Calculated properties

KLiPaSe3 (No. 11); r²SCAN+rVV10; centroid of the occupied Se 4p PDOS (E_VBM = 0) -2.91 eV
US2Cl2 (No. 12); r²SCAN+rVV10; centroid of the occupied Cl 3p PDOS (E_VBM = 0) -3.62 eV
Lu3Mg2CrS8 (No. 166); r2SCAN; centroid of the occupied S 3p PDOS (E_VBM = 0) -2.03 eV
Ag2SnSe3 (No. 43); r²SCAN+rVV10; centroid of the occupied Se 4p PDOS (E_VBM = 0) -2.97 eV
InNb4Te4Se4 (R3m); r²SCAN+rVV10; centroid of the occupied Te 5s PDOS (E_VBM = 0) -11.14 eV; Te 5p PDOS per atom integrated over occupied states 4.3; centroid of the occupied Te 5p PDOS (E_VBM = 0) -2.66 eV; Se 4p PDOS per atom integrated over occupied states 4.3; centroid of the occupied Se 4p PDOS (E_VBM = 0) -3.25 eV
LiAuThTe3 (No. 63); r²SCAN+rVV10; centroid of the occupied Te 5s PDOS (E_VBM = 0) -11.10 eV; Te 5p PDOS per atom integrated over occupied states 4.5; centroid of the occupied Te 5p PDOS (E_VBM = 0) -2.53 eV
Cs2Na3TlI6 (No. 12); r²SCAN+rVV10; centroid of the occupied I 5p PDOS (E_VBM = 0) -1.07 eV
La6MnSn2S14 (P3); r2SCAN; centroid of the occupied Sn 5s PDOS (E_VBM = 0) -8.86 eV; Sn 5p PDOS per atom integrated over occupied states 2.0; S 3p PDOS per atom integrated over occupied states 4.7; centroid of the occupied S 3p PDOS (E_VBM = 0) -2.48 eV